InNiF<sub>6</sub> (space group R-3), +3% axial strain in the [0001] direction by N12 => magnetic moment 0.1 μB per atom